Calculated properties

## Mn5Pt3 [P4/mmm, no. 123]
BEEF-vdW results
DOS near EF (about ±0.2 eV): 1.189 states/eV per atom
spin polarization around the Fermi energy: 31.16 %
maximum site-projected spin moment: 3.297 μB

## Rh4NiCu [P3m1, no. 156], uniaxial strain ∥ [0001]: -2.4%, transverse dimensions constant
DFT (r2SCAN) results
DOS near EF (about ±0.2 eV): 1.111 states/eV per atom
spin polarization around the Fermi energy: -11.72 %
maximum site-projected spin moment: 1.010 μB

## NiBiNO [P4/nmm, no. 129], under 12 GPa pressure
r2SCAN+rVV10 results
DOS near EF (about ±0.2 eV): 0.218 states/eV per atom

## cerium fluorosulfide (CeSF) [P4/nmm, no. 129]
DFT-LDA results
DOS near EF (about ±0.2 eV): 3.076 states/eV per atom
spin polarization around the Fermi energy: 95.29 %
maximum site-projected spin moment: 0.812 μB

## YPd5Al4 [P4/mmm, no. 123], uniaxial strain ∥ [100]: -0.75%
DFT (r2SCAN) results
remark: doubtful
DOS near EF (about ±0.2 eV): 0.373 states/eV per atom

## Ni2Al3 [I4/mmm, no. 139]
N12 results
DOS near EF (about ±0.2 eV): 0.253 states/eV per atom

## CdHgMgTe3 [I4mm, no. 107], under 1 GPa pressure
DFT (r2SCAN) results
DOS near EF (about ±0.2 eV): 0.338 states/eV per atom

## La4Ru4AlGa [C2, no. 5], -2.4% (100) biaxial strain
hybrid DFT (HSE06) results
DOS near EF (about ±0.2 eV): 0.367 states/eV per atom
strain energy Es: 7.754 meV per atom
⟨σ∥⟩ (tension positive): -2.138 GPa

## Zr3S3Se2Te [Cm], -4.5% biaxial strain in the (001) plane, other dimensions held
r2SCAN+D3(BJ) results
DOS near EF (about ±0.2 eV): 0.163 states/eV per atom
strain energy Es: 47.10 meV per atom
⟨σ∥⟩ (tension positive): -6.809 GPa

## CaSc2Pt3 [P4/mmm, no. 123], uniaxial strain ∥ [001]: -1.5%
mBEEF results
DOS near EF (about ±0.2 eV): 0.537 states/eV per atom

## CaLi [Pm-3m, no. 221]
DFT-LDA results
DOS near EF (about ±0.2 eV): 0.959 states/eV per atom
mean Fermi velocity ⟨vF⟩: 5.028 10⁵ m/s
G_VRH: 10.00 GPa
isotropic Young's modulus in the Voigt–Reuss–Hill (VRH) scheme: 25.39 GPa
elastic constant C11: 27.29 GPa
elastic constant C12: 13.91 GPa

## La5CSe4 [I4, no. 79]
mBEEF results
DOS near EF (about ±0.2 eV): 0.526 states/eV per atom

## TiSnS2Se2 [C2/m, no. 12], -0.8% (100) biaxial strain
r2SCAN+rVV10 results
DOS near EF (about ±0.2 eV): 0.168 states/eV per atom
strain energy Es: 1.128 meV per atom
⟨σ∥⟩ (tension positive): -1.056 GPa

## palladium difluoride (PdF2) [Fm-3m, no. 225]
LDA (VWN) results
DOS near EF (about ±0.2 eV): 1.836 states/eV per atom
mean Fermi velocity ⟨vF⟩: 1.709 10⁵ m/s

## ZrCoNi2Al4 [P4/mmm, no. 123]
hybrid DFT (HSE06) results
DOS near EF (about ±0.2 eV): 0.227 states/eV per atom

## MoPbO2 [P3m1, no. 156]
HSE03 results
DOS near EF (about ±0.2 eV): 0.419 states/eV per atom
mean Fermi velocity ⟨vF⟩: 5.869 10⁵ m/s